At the r2SCAN + transition-state theory with a kT/h prefactor level, a Ge dangling bond (backed by three Si) near the interface of SiO2 on relaxed Si0.75Ge0.25(001) (0.5 Å into the Si0.75Ge0.25 from interface 2, total charge 0, reaction: Ge• + H2O → Ge-OH + H) (remark: one path at one site in one model; the released atom ends up bonded, not free; an end point may not be fully relaxed; the products have a lower arrangement; not checked against measurements) shows a base-10 logarithm of the reverse rate constant (s⁻¹) including zero-point energy at 125 °C of 7.1 and a base-10 logarithm of the reverse rate constant (s⁻¹) including zero-point energy at 400 °C of 9.7. According to HISS + transition-state theory with a kT/h prefactor, near-interfacial nitrogen vacancy in the Al₂O₃/Al₀.₂₅Ga₀.₇₅N(0001) system (4.0 Å into the Al0.25Ga0.75N from interface 1, the Ga face, (0001), of Al0.25Ga0.75N against Al2O3, total charge +1, reaction: the N vacancy + H2 → 2 H on its cations) (remark: one path at one site in one model; the H2 is bound to the site; not checked against measurements) has a base-10 logarithm of the reverse rate constant (s⁻¹) including zero-point energy at 125 °C of -13.3 and a base-10 logarithm of the reverse rate constant (s⁻¹) including zero-point energy at 400 °C of -2.4. According to LC-ωPBE + transition-state theory with a kT/h prefactor, a threefold-coordinated Ge with a dangling bond, bonded to two Ge and one Si, near the interface of SiO₂ on strain-relaxed Si₀.₂₅Ge₀.₇₅(001) (0.5 Å into the Si0.25Ge0.75 from interface 2, total charge 0, reaction: Ge• + H2O → Ge-OH + H) (remark: one path at one site in one model; the bonds that change differ from those named; the released atom ends up bonded, not free; may include a change elsewhere in the stack; not checked against measurements) has a base-10 logarithm of the reverse rate constant (s⁻¹) including zero-point energy at 125 °C of -0.2 and a base-10 logarithm of the reverse rate constant (s⁻¹) including zero-point energy at 400 °C of 5.4. According to RPBE + transition-state theory with a kT/h prefactor, three-coordinated Si bonded to one Ge, one O and one Si near the interface of HfO₂/SiO₂ on Si₀.₅Ge₀.₅(001) biaxially strained to Si (0.4 Å into the Si0.5Ge0.5 from interface 4, the lower (001) face of Si0.5Ge0.5 against SiO2, total charge 0, reaction: Si-H + H2O → Si-OH + H2) (remark: one path at one site in one model; the products have a lower arrangement; not checked against measurements) has a base-10 logarithm of the reverse rate constant (s⁻¹) including zero-point energy at 125 °C of -3.2 and a base-10 logarithm of the reverse rate constant (s⁻¹) including zero-point energy at 400 °C of 3.6. At the HISS + transition-state theory with a kT/h prefactor level, a regular Zn-O bond near the interface of amorphous Al2O3 on ZnO(11-20) (0.1 Å into the ZnO from interface 1, total charge 0, reaction: Zn-O + H2 → Zn-H + H-O) (remark: one path at one site in one model; not checked against measurements) shows a base-10 logarithm of the reverse rate constant (s⁻¹) including zero-point energy at 125 °C of 8.1 and a base-10 logarithm of the reverse rate constant (s⁻¹) including zero-point energy at 400 °C of 10.3. At the r2SCAN+rVV10 + transition-state theory with a kT/h prefactor level, an intact Si-O bond near the interface of HfO₂/SiO₂ on Si(110) (1.0 Å into the amorphous SiO2 from interface 1, the upper (110) face of Si against SiO2, total charge 0, reaction: among the atoms of Si-O + H2, a step that breaks H-H and forms O-H and Si-H) (remark: one path at one site in one model; a more direct path may be much lower; may include a change elsewhere in the stack; not checked against measurements) shows a base-10 logarithm of the reverse rate constant (s⁻¹) including zero-point energy at 125 °C of 8.7 and a base-10 logarithm of the reverse rate constant (s⁻¹) including zero-point energy at 400 °C of 10.6. At the r2SCAN + transition-state theory with a kT/h prefactor level, a regular O atom near the interface of SiO2 on Si0.5Ge0.5(001) strained to Si (0.5 Å into the amorphous SiO2 from interface 1, total charge +1, reaction: H in a bond of the channel → H on the interface's O) (remark: one path at one site in one model; not checked against measurements) shows a base-10 logarithm of the reverse rate constant (s⁻¹) including zero-point energy at 125 °C of -0.5 and a base-10 logarithm of the reverse rate constant (s⁻¹) including zero-point energy at 400 °C of 5.2. At the HISS + transition-state theory with a kT/h prefactor level, an O vacancy near the interface of SiO2 on the polar faces of GaN (6.1 Å into the amorphous SiO2 from interface 1, the Ga face, (0001), of GaN against SiO2, total charge +1, reaction: Si-H-Si → Si-Si + H on a nearby anion) (remark: one path at one site in one model; more than one step, with one saddle converged; the products have a lower arrangement; not checked against measurements) shows a base-10 logarithm of the reverse rate constant (s⁻¹) including zero-point energy at 125 °C of 5.0 and a base-10 logarithm of the reverse rate constant (s⁻¹) including zero-point energy at 400 °C of 8.5.